crystal, symmetry, case, method, remark, separation of the neighboring copper atoms pulled apart most under tensile loading to 22.5% strain [Å], separation of the neighboring copper atoms pulled apart most under tensile loading to 25% strain [Å], separation of the neighboring copper atoms pulled apart most under tensile loading to 27.5% strain [Å]
copper (Cu), Fm-3m, "tensile loading in the [111] direction, uniaxial stress state", DFT (r2SCAN), past the first instability in r2SCAN, 2.896, 2.940, 2.985